Simulation summary

rev-vdW-DF2 run on elementary step SiHCl3(ads) → SiHCl2(ads) + Cl(ads) on PF3-precovered (2.9 nm⁻²) δ-Ni2Si(100) with Ni termination, indexed in the b < a < c setting, 1.05 nm² cell (remark: not checked against measurements; the layer rearranges into a higher form than its reference, and a lower one may exist; an adsorbed state may be short-lived; it may split as it lands) finished: ΔE of reaction with adsorbates at infinite separation = -0.71 eV
HSE06 on r²SCAN+rVV10 geometries run on wurtzite Al0.75Sc0.25N with Ca on 4.17% of the cation sites and O on 4.17% of the anion sites, stress-free, one quasi-random Al34Sc12Ca2N46O2 cell, lowest unconstrained path found for polarization reversal in 48 formula units finished: calculated electronic band gap (at the transition state) = 4.15 eV
ωB97X-D3(BJ) run on the gas-phase oxidative addition IrH(PF3)3 + HCl → IrH2Cl(PF3)3 finished: Hirshfeld charge of Ir in the first reactant = -0.23 e, reacting Cl-H bond distance in reactant 2 = 1.28 angstrom, Mayer's bond order for the reacting chlorine-hydrogen bond in the second-listed reactant = 0.99, net atomic charge of Cl in the second reactant from Hirshfeld analysis = -0.13 e
LAK on r²SCAN geometries run on amorphous ternary oxide containing indium and zinc in a mole ratio of 5 to 1, O atom (bonded to 3 In and 1 Zn; 3.97 Å from the defect) at an O vacancy holding one H (charge +1; as H on metal; the missing O was bonded to 4 In; nearest metals In at 2.1 Å, In at 2.2 Å, In at 2.2 Å, In at 2.4 Å and In at 3.8 Å) (remark: such values missed their lab check; a learned potential made the glass; includes a lasting rearrangement of the glass) finished: ¹⁷O C_Q = 2.89 MHz
HSE06 on r²SCAN geometries run on amorphous In-Ga-Zn oxide (In:Ga:Zn = 4:1:1), O atom (bonded to 2 In and 1 Ga; 2.71 Å from the defect) at interstitial H (charge +1; as a hydroxyl; nearest metals Ga at 2.3 Å, Ga at 2.6 Å, In at 2.7 Å, Zn at 3.2 Å and In at 3.2 Å) (remark: such values missed their lab check; a learned potential made the glass) finished: ¹⁷O C_Q = 3.47 MHz
HSE06 hybrid DFT run on sapphire (Al2O3), substitutional platinum impurity at the aluminum site (PtAl), charge -2, spin 1/2, about C1 symmetry, nucleus: Al with 6 O at 1.86 to 1.97 Å, 4.59 Å from the atom with the most spin (remark: this charge is never the stable one; the isotropic part lacks core polarization) finished: isotropic component of the aluminum-27 hyperfine interaction = 6.38 MHz, axial part b of the aluminum-27 hyperfine interaction (A∥ = A_iso + 2b) = 0.56 MHz
r2SCAN meta-GGA run on ordered Mg0.25Zn0.75Se (space group P-43m), interstitial phosphorus (P_i), an ordered alloy (remark: the spin is unsure; a lower state may be missing; the guest may have taken a host atom's site) finished: number of singly occupied orbitals in the +3 charge state = 0.0
B3LYP-D4/C-PCM run on water attack facilitated by HF(aq) on the SiN_x model cluster Si(NH2)3-NH2 with rupture of the Si–N bond, 3 further explicit waters, etchant at 1 mol/L, associative path (remark: this method missed its lab check; another of the molecules may react from a side branch more easily; ωB97M-V's Si-N barriers are far below those from measured etch rates) finished: ΔG at 25 °C from the lower to the upper of the two points defining the ωB97M-V barrier = 30.1 kJ mol⁻¹
RPBE-D3//r²SCAN+rVV10 run on TaCl5 on 1 ML Cl-capped Si(111) (one Cl atop each top Si), coverage 0.87 per nm², intact (remark: not checked against measurements) finished: ΔE_ads (negative means binding) = -0.33 eV
rev-vdW-DF2 run on ScBr2(ads) on the mixed Sc–Si termination of ScSi(010) (unit cell edges c < a < b) finished: adsorbate net charge from Bader charge analysis = -0.40 e, change in work function due to adsorption of one adsorbate per 1.16 nm² = 0.63 eV, maximum harmonic vibrational wavenumber of the adsorbate = 278 1/cm
PBE0-D3(BJ) on r²SCAN+rVV10 geometries run on amorphous CaMgSi2O6 network, reaction Si-O + HF → Si-F + H-O of one molecule with one Si-O bond, lowest found in a search over such bonds (remark: barely checked against measurements; a learned potential made the glass; probably about 0.2 eV too low, to judge by coupled cluster on molecules; the search is unsure in glasses with a metal; the molecule may have easier ways to react; the attacked bond doesn't fully break) finished: transition-state energy relative to the gas-phase molecule and pristine glass = -0.33 eV
GGA-PBEsol run on Cu diffusion along the Σ7(321)[-111] STGB in fcc Ir (remark: the same calculation in r2SCAN missed its lab check) finished: total activation energy for diffusion along [-111] = 2.64 eV, total activation energy for diffusion along [1-45] = 2.71 eV, activation energy in the easiest direction minus the bulk value = -1.72 eV, difference between grain-boundary and bulk activation energies plus segregation energy (lowest-barrier direction) = -1.88 eV